DFT results

Zr6AlC4 (P2_1/m, monoclinic), neutral carbon vacancy (V(C)) (site 1 of 2), 44-atom supercell, elemental reference states | PBEsol | E_f 2.30 eV
Ta2Pt9Ni (P4/mmm), neutral Ta vacancy, 24-atom cell, from the pure elements | SevenNet-0 (machine-learned potential) | E_f 2.96 eV
CuZn2GaSe4 (R3m, rhombohedral), neutral zinc vacancy (V(Zn)) (site 2 of 2), 32-atom supercell, elemental reference states | r²SCAN+D4 | E_f 0.17 eV
InGa2N2As (P3m1, trigonal), neutral gallium vacancy (V(Ga)) (next to 4 N), 48-atom supercell, elemental reference states | r²SCAN+D4 (remark: doubtful) | E_f 3.79 eV
TaVO5 (Pmc2_1, orthorhombic), neutral oxygen vacancy (Vac(O)) (site 5 of 5), 28-atom supercell, elemental reference states | HSE06 (remark: doubtful: it includes the strain energy of another functional's geometry) | E_f 1.61 eV
hexagonal LaH3O3 (P63/m), neutral La vacancy, 28-atom cell, from the pure elements | r2SCAN | E_f 15.24 eV
Cs2AgAs (Cmcm, orthorhombic), neutral cesium-on-silver antisite (Cs(Ag)), 32-atom supercell, elemental reference states | r2SCAN | E_f 1.48 eV
ZnGeN2 (R3m, rhombohedral), neutral germanium-on-zinc antisite (Ge(Zn)), 28-atom supercell, elemental reference states | r2SCAN | E_f 1.52 eV